Computed values

compound, symmetry, system, method, remark, result, experiment
BaAsO3, Fm-3m, -, SevenNet-l3i5 (machine-learned potential), -, lowest optical phonon at the zone centre (negative if imaginary) -223.8 cm⁻¹, -
LTO La2NiO4, -, -, DFT-LDA, -, magnetic moment 0.08 μB/atom, -
monoclinic AsSbSTe2, No. 8, -, PET-OMat-S (machine-learned potential), doubtful: it relaxed to a cell whose proportions differ from the given one's by over 8%; without LO-TO splitting, highest zone-center phonon 304 cm-1, -
Li3TaO4, Pmn21, at 5 GPa, HSE06 hybrid DFT, -, longest distance from Ta to its first shell of neighbours 2.014 Å; change in volume -11.38 %, -
hexagonal HfCo3B2, No. 191, on the lattice of VCo3B2, r2SCAN meta-GGA, -, magnetic moment 0.03 μB/atom, -
TiAsS4, P2/m, -, BEEF-vdW, -, reflectance at 589 nm 27.48 %; refractive index at 589 nm 2.557; extinction coefficient at 589 nm 1.205; refractive index at 193 nm 0.768; extinction coefficient at 193 nm 2.303, -
kesterite-type Cu2ZnGeS4, -, "-3% uniaxial strain along [110], other dimensions held", mBJ, -, calculated smallest direct gap 1.402 eV, "unstrained Cu2ZnGeS4 (kesterite, I-4): band gap 1.85 eV (direct)"
TiVGe2Si2, F222, -, r2SCAN+SOC, -, density of states within about 0.2 eV of the Fermi level 0.348 states/eV per atom, -